Simulation summary

crystal  system  theory  remark  log10 of the uptake rate on TiN(100) over that on Si3N4 (150 °C)  log10 of the uptake rate on TiN(100) over that on Si3N4 (250 °C)  log10 of the uptake rate on TiN(100) over that on Si3N4 (350 °C)
clean TiN(100) slab versus an a-Si3N4 slab with mixed termination (4.3 NH2 + 4.3 NH per nm²)  initial uptake of bis(ethylcyclopentadienyl)ruthenium after the inhibitor aniline (100 Pa; a full layer wherever it stays), partial pressure of the precursor: 10 Pa  transition-state theory on rev-vdW-DF2//r2SCAN+rVV10 (no better than guessing on published processes)  this method missed its lab check on sticking probabilities; first steps on ideal surfaces, not a film's selectivity; one patch of a glass that a learned potential made; the slab has a lower form; this approach missed its lab check on selectivity; uptake on Si3N4 is rough; uptake on TiN(100) may be too low  -10.5  -8.4  -7.0